First-principles data

[DFT (LDA)] AlCu₄Zr [F-43m, no. 216]: density of states within about 0.4 eV of the Fermi level = 0.556 states/eV per atom
[DFT-HSE06] Ta4Mo5 [I4/mmm]: density of states within about 0.4 eV of the Fermi level = 0.549 states/eV per atom
[HISS] Cu₅NiPt₂ [Pbam, no. 55], neutral Cu on the Pt site, supercell of 32 atoms: density of states within about 0.4 eV of the Fermi level = 0.332 states/eV per atom
[DFT-r2SCAN] L12 Cu₃Pd, substitutional Sn on the Pd site, 1 out of 8: density of states within about 0.4 eV of the Fermi level = 0.274 states/eV per atom
[DFT-HSE06] AgPd₃Ca₂Sb₄ [C222, no. 21], substitutional Zn on the Pd site (5-fold site), 1 out of 9: density of states within about 0.4 eV of the Fermi level = 0.319 states/eV per atom
[DFT-HSE06] InHf₂N [P6₃/mmc, no. 194], substitutional W on the Hf site, 1 out of 16: density of states within about 0.4 eV of the Fermi level = 0.294 states/eV per atom
[r²SCAN+SOC] Ga₃Ni₂Ca₃ [P2₁/m, no. 11], substitutional Hf on the Ca site (9-fold site), 1 out of 12: density of states within about 0.4 eV of the Fermi level = 0.607 states/eV per atom
[DFT-PBEsol] Al₃PtCa₂ [P6₃/mmc, no. 194], neutral vacant Al site, supercell of 36 atoms: density of states within about 0.4 eV of the Fermi level = 0.403 states/eV per atom
[DFT-PBEsol] NiMo₃ [Pm-3n, no. 223], neutral vacant Mo site, supercell of 32 atoms: density of states within about 0.4 eV of the Fermi level = 1.070 states/eV per atom
[optB88-vdW] HgLiRbF₆ [P312, no. 149], neutral Li self-interstitial, supercell of 27 atoms: density of states within about 0.4 eV of the Fermi level = 0.445 states/eV per atom
[DFT-HSE06] Zn₄Rh₄Mg₃Li [Cm, no. 8]: density of states within about 0.4 eV of the Fermi level = 0.249 states/eV per atom
[optPBE-vdW] AlRh₃Ca₂Si₄ [P-4m2, no. 115], neutral Ca self-interstitial, supercell of 30 atoms: density of states within about 0.4 eV of the Fermi level = 0.440 states/eV per atom
[DFT-HSE06] Cu₇P [Fm-3m, no. 225], neutral vacant Cu site (next to 10 Cu and 2 P), supercell of 32 atoms: density of states within about 0.4 eV of the Fermi level = 0.188 states/eV per atom
[DFT-HSE06] TiS [P63/mmc], Sc substituting for Ti, 1 in 18: density of states within about 0.4 eV of the Fermi level = 0.364 states/eV per atom
[r²SCAN-L] Ti3Bi [Pm-3n], Si substituting for Bi, 1 in 8: density of states within about 0.4 eV of the Fermi level = 1.395 states/eV per atom
[HSEsol+SOC] CaCu2O3 [Pmmn]: density of states within about 0.4 eV of the Fermi level = 0.200 states/eV per atom